{"compound": "gaseous GeMe2", "system": "name: dimethylgermanium", "method": "r²SCAN-D4//ωB97X-D3(BJ)", "remark": "not checked against measurements; a structure keeps a stray imaginary mode", "ionisation energy (vertical) [eV]": 8.15, "IE_ad [eV]": 7.72, "E(neutral) − E(anion) with both at the neutral equilibrium geometry [eV]": 0.60, "electron affinity E(optimized neutral) − E(optimized anion) [eV]": 0.69}
{"compound": "gaseous SiCl2(OH)", "system": "name: dichloro(hydroxo)silicon", "method": "PBE0-D3(BJ)//ωB97X-D3(BJ)", "remark": "not checked against measurements", "ionisation energy (vertical) [eV]": 8.94, "IE_ad [eV]": 7.60, "E(neutral) − E(anion) with both at the neutral equilibrium geometry [eV]": 1.35, "electron affinity E(optimized neutral) − E(optimized anion) [eV]": 2.44, "vertical detachment energy (VDE) of the anion [eV]": 3.45}
{"compound": "gaseous Si3H8", "system": "name: trisilane", "method": "ωB97M-V//ωB97X-D3(BJ)", "ionisation energy (vertical) [eV]": 9.98, "IE_ad [eV]": 9.12}
{"compound": "gaseous HfF3(OH)", "system": "name: trifluoro(hydroxo)hafnium", "method": "r²SCAN-D4//ωB97X-D3(BJ)", "remark": "not checked against measurements", "ionisation energy (vertical) [eV]": 12.42, "IE_ad [eV]": 11.87, "electron affinity E(optimized neutral) − E(optimized anion) [eV]": 0.08, "vertical detachment energy (VDE) of the anion [eV]": 1.88}
{"compound": "gaseous Zr(OtBu)3", "system": "name: tris(tert-butoxo)zirconium", "method": "ωB97M-V//ωB97X-D3(BJ)", "remark": "not checked against measurements", "ionisation energy (vertical) [eV]": 5.80, "IE_ad [eV]": 5.55, "E(neutral) − E(anion) with both at the neutral equilibrium geometry [eV]": 0.23, "electron affinity E(optimized neutral) − E(optimized anion) [eV]": 0.33, "vertical detachment energy (VDE) of the anion [eV]": 0.34}
{"compound": "gaseous SbO2F", "system": "name: fluorodioxoantimony", "method": "CCSD(T)//ωB97X-D3(BJ)", "remark": "not checked against measurements", "ionisation energy (vertical) [eV]": 12.06, "IE_ad [eV]": 11.55, "E(neutral) − E(anion) with both at the neutral equilibrium geometry [eV]": 1.91, "electron affinity E(optimized neutral) − E(optimized anion) [eV]": 3.26, "vertical detachment energy (VDE) of the anion [eV]": 4.24}
{"compound": "gaseous Si(NHMe)", "system": "name: (methylamido)silicon", "method": "r²SCAN-D4//ωB97X-D3(BJ)", "remark": "not checked against measurements", "ionisation energy (vertical) [eV]": 6.88, "IE_ad [eV]": 6.82}
{"compound": "gaseous SeCl(OEt)", "system": "name: chloro(ethoxo)selenium", "method": "CCSD(T)//ωB97X-D3(BJ)", "remark": "not checked against measurements", "ionisation energy (vertical) [eV]": 8.92, "IE_ad [eV]": 8.62, "E(neutral) − E(anion) with both at the neutral equilibrium geometry [eV]": 0.06, "electron affinity E(optimized neutral) − E(optimized anion) [eV]": 1.63, "vertical detachment energy (VDE) of the anion [eV]": 3.50}
{"compound": "gaseous SnF4(PH3)", "system": "name: tetrafluoro(phosphine)tin", "method": "PBE0-D3(BJ)//ωB97X-D3(BJ)", "remark": "not checked against measurements", "ionisation energy (vertical) [eV]": 11.74, "adiabatic ionisation potential (AIP) for forming the cation as weakly bound fragments [eV]": 9.89, "E(neutral) − E(anion) with both at the neutral equilibrium geometry [eV]": 0.75, "EA_ad (anion is a loosely bound fragment complex) [eV]": 2.05, "negative-ion vertical detachment energy (ion made up of loosely held fragments) [eV]": 4.18}
{"compound": "gaseous SiH2(OiPr)", "system": "name: dihydrido(isopropoxo)silicon", "method": "r²SCAN-D4//ωB97X-D3(BJ)", "remark": "not checked against measurements", "ionisation energy (vertical) [eV]": 7.88, "IE_ad [eV]": 6.92, "E(neutral) − E(anion) with both at the neutral equilibrium geometry [eV]": 0.41, "electron affinity E(optimized neutral) − E(optimized anion) [eV]": 1.15, "vertical detachment energy (VDE) of the anion [eV]": 1.84}
{"compound": "gaseous LaCl2(NCO)", "system": "name: dichloro(isocyanato)lanthanum", "method": "PBE0-D3(BJ)//ωB97X-D3(BJ)", "remark": "not checked against measurements", "ionisation energy (vertical) [eV]": 10.27, "IE_ad [eV]": 9.73, "E(neutral) − E(anion) with both at the neutral equilibrium geometry [eV]": 1.45, "electron affinity E(optimized neutral) − E(optimized anion) [eV]": 1.51, "vertical detachment energy (VDE) of the anion [eV]": 1.71}
{"compound": "gaseous Si(OEt)", "system": "name: ethoxosilicon", "method": "r²SCAN-D4//ωB97X-D3(BJ)", "remark": "not checked against measurements", "ionisation energy (vertical) [eV]": 6.79, "IE_ad [eV]": 6.24, "E(neutral) − E(anion) with both at the neutral equilibrium geometry [eV]": 0.49, "electron affinity E(optimized neutral) − E(optimized anion) [eV]": 0.62, "vertical detachment energy (VDE) of the anion [eV]": 0.74}